Simulation summary

LaNd2Co (Pnma), (010) surface | r2SCAN | vacuum work function: 2.68 eV
tetragonal silver thiogallate | HSE06 | magnetic moment: 0.00 μ_B/atom
La₅Mo₂O₁₂ (C2/m, monoclinic), (11-2) face | r2SCAN | specific surface energy: 0.74 J m⁻²
Sr₃Rh₄Ga₄ (I-43m, cubic), (110) face | RPBE | RPBE E_ads(N₂, molecular): -0.54 eV
ScRu₂Sb (Fm-3m, cubic), (111) face | r2SCAN+rVV10 | specific surface energy: 2.61 J m⁻²
DySeF (Pnma, orthorhombic), (011) face | r2SCAN+rVV10 (remark: 4f levels left out) | semilocal IP: 6.20 eV | semilocal EA: 2.96 eV
Sn₃WO₆ (R-3, rhombohedral) | r2SCAN | V/N: 14.8 A^3/atom
TaNbSe (P4/nmm) | phonons alone in r2SCAN, at 300 K | r2SCAN electron mean free path at 300 K: 3.4 nm
LiPd₇As₂ (I4/mmm, tetragonal) | r2SCAN | B_0: 138 GPa
Sc3ZrO (Cm) | PBEsol | ρ_calc: 4.36 g/cm3 | formation energy with respect to competing phases: 41 meV per atom | density of states at the Fermi energy: 1.17 per eV per atom
Cu₄GeP₈ (I4₁/a, tetragonal) | r2SCAN+rVV10 | magnetic moment: 0.00 μ_B/atom
Ca₈Pt₆SbBF₄₈ (R-3, rhombohedral), spin-restricted | r2SCAN0 | computed smallest valence-to-conduction band separation at the same k-point: 6.28 eV | ρ_calc: 4.70 g/cm3
AgGaTeS (Cc, monoclinic) | a fit to the RPA's screening (on r2SCAN's bands) | screening parameter μ: 1.21 Å⁻¹
Ag2In2SiS6 (Cc) | the study of doping limits (r2SCAN+rVV10, against HSE06's band edges) | n-type doping limit below the CBM: 0.26 eV
Ag₂CdGeTe₄ (I-4, tetragonal) | HSE06+D3 | V/N: 30.6 A^3/atom
Nb₆InBi (Pm-3, cubic), (210) face | r2SCAN | vacuum work function: 4.02 eV
Cu₁₆InAl₁₅Se₂₄S₈ (P1, triclinic) | HSEsol | V/N: 20.6 A^3/atom
zinc blende silver iodide | derived from HSE06, and from the study of doping limits (r2SCAN, against HSE06's band edges) | separation of the n-type and p-type Fermi-level pinning energies: 1.53 eV
boron subphosphide (B₆P) (R-3m, rhombohedral) | GW (G0W0@r2SCAN) | computed E_gap: 3.36 eV; vs lab value: band gap = 3.4 eV (rhombohedral, 298 K, indirect)
TbFeSi₂ (P2₁/m, monoclinic), (100) face, differently terminated | r2SCAN | specific surface energy: 1.54 J m⁻²
Mn₃₁MoN₃₂ (I4/mmm, tetragonal) | r2SCAN | B_0: 207 GPa
CsCl-type ScIr | r2SCAN+rVV10 | ρ_calc: 12.00 g/cm3 | formation energy with respect to competing phases: -131 meV per atom | cohesive energy of the solid: 7.01 eV per atom | density of states at the Fermi energy: 0.18 per eV per atom
Li₃GdI₃Br₃ (Cm, monoclinic) | r2SCAN+rVV10 (remark: the magnetic order is undecided) | largest local moment: 6.97 Bohr magnetons | volume magnetization μ_0M: 0.28 T | lowest energy among non-FM spin configurations, referenced to FM: 0.0 meV per magnetic atom
CaHf₂₇Zr₂₆N₅₄ (P-1, triclinic) | r2SCAN | computed E_gap: 0.00 eV
rhombohedral Ca3SiO5 (R3m) | r2SCAN+rVV10 | formation energy: -3.30 eV per atom; vs lab value: formation enthalpy = -700.6 kcal/mol, or -3.376 eV/atom (hatrurite)
KSrNb₂O₆ (Fm-3m, cubic) | r2SCAN | B_0: 195 GPa
Au₃SnP₇ (P2₁/m, monoclinic) | r2SCAN+rVV10 | V/N: 19.2 A^3/atom
K₂Nb₃Se₆ (Amm2, orthorhombic) | r2SCAN | V/N: 24.6 A^3/atom
TiFe2Al5 (I4/mmm), no spin | r2SCAN | formation energy: -0.25 eV per atom
thortveitite-type cadmium pyroarsenate (C2/m, monoclinic) | r2SCAN+rVV10 | ρ_calc: 5.40 g/cm3 | formation energy with respect to competing phases: 21 meV per atom | cohesive energy of the solid: 4.03 eV per atom
Ba₂InOsO₆ (Fm-3m, cubic) | HSE06 | computed E_gap: 2.41 eV
Ce₃Co₂Si₄ (C2/m, monoclinic) | r2SCAN | ρ_calc: 6.42 g/cm3 | formation energy with respect to competing phases: 43 meV per atom | cohesive energy of the solid: 5.12 eV per atom | density of states at the Fermi energy: 0.73 per eV per atom